{"compound": "trigonal CuCdZnO3", "space_group": "P-3m1, trigonal", "method": "PBEsol+SOC", "net magnetic moment μ [μB/atom]": 0.17}
{"compound": "D019 Fe3Ga", "system": "+0.8% axial strain in the [0001] direction", "method": "LDA", "net magnetic moment μ [μB/atom]": 1.32}
{"compound": "full-Heusler VNi2Sn", "method": "LDA", "net magnetic moment μ [μB/atom]": 0.09}
{"compound": "Fe5Pt", "space_group": "Cmmm", "method": "LDA", "net magnetic moment μ [μB/atom]": 2.26}
{"compound": "Ag2FeBr4", "space_group": "Cmmm", "method": "HSE06", "net magnetic moment μ [μB/atom]": 0.57}
{"compound": "trigonal TaCrSiC3", "space_group": "P3m1, trigonal", "system": "same cell size and shape as TaMoSiC3", "method": "HISS", "net magnetic moment μ [μB/atom]": 0.50}
{"compound": "rhombohedral MoHf2S6", "space_group": "R-3, rhombohedral", "method": "r2SCAN+rVV10", "net magnetic moment μ [μB/atom]": 0.22}
{"compound": "Hf2CrMn3", "space_group": "R-3m", "system": "+1.5% uniaxial strain along [1-100], other dimensions held", "method": "r2SCAN+rVV10", "remark": "doubtful", "net magnetic moment μ [μB/atom]": 0.60}
{"compound": "PbCoCu2O4", "space_group": "P4/mmm", "method": "PBEsol", "net magnetic moment μ [μB/atom]": 0.22}
{"compound": "orthorhombic BaCu3O4", "space_group": "Cmmm, orthorhombic", "system": "under uniaxial strain of +4.5% in the [001] direction, other dimensions fixed", "method": "HSE06", "remark": "doubtful", "net magnetic moment μ [μB/atom]": 0.12}
{"compound": "monoclinic K3EuBi2S6", "space_group": "C2/m, monoclinic", "method": "HSE06", "net magnetic moment μ [μB/atom]": 0.50}
{"compound": "CuV2O6", "space_group": "P-1", "system": "+0.5% uniaxial strain along [001]", "method": "rev-vdW-DF2+U", "net magnetic moment μ [μB/atom]": 0.11}
{"compound": "cubic perovskite CaFeO3", "system": "same cell size and shape as SrFeO3", "method": "PBEsol+SOC", "net magnetic moment μ [μB/atom]": 0.70}
{"compound": "trigonal Fe2Co", "space_group": "P-3m1, trigonal", "system": "+3% (0001) biaxial strain", "method": "WC", "net magnetic moment μ [μB/atom]": 2.32}
{"compound": "tetragonal rutile VO2", "method": "AM05", "net magnetic moment μ [μB/atom]": 0.33}
{"compound": "Pb2VO4", "space_group": "I4/mmm", "system": "on the lattice of Ba2VO4", "method": "HSE03", "net magnetic moment μ [μB/atom]": 0.14}